Simulation summary

We ran HSE06+D3(BJ) on a near-interface O dangling-bond defect (O bonded to two Al) with additional H in a-Al2O3/monolayer WSe2 (within non-crystalline Al2O3, 1.5 Å from interface no. 1) (remark: one site in one model; includes a wider rearrangement of the stack; a lower structure may be missing; not checked against measurements) and found that its binding energy (positive if bound) relative to a free H atom (charge 0 before and after) is 5.32 eV.